According to r²SCAN molecular dynamics, the recoil ejection of Ge from the surface of dimerized Ge(100) (2×1) with a single H chemisorbed on every dimer atom (0 K, 1.28 nm² cell, one trajectory: Ge kicked outward along the normal with 10.96 eV, 4 Ge-Ge bonds to the surface, 2.72 Å below the topmost atom) has a peak retarding force on the recoiling germanium atom of 4.75 eV/Å, a germanium height increase Δh at peak force of 0.70 Å, a polar emission angle as the Ge comes clear of the surface of 23 deg, a kinetic energy of Ge parallel to the surface at the moment of escape of 0.06 eV, a kinetic energy E_k of the slab as the germanium atom comes free of the surface of 0.88 eV and a maximum displacement magnitude among slab atoms when the Ge recoil has just cleared the surface of 1.86 Å.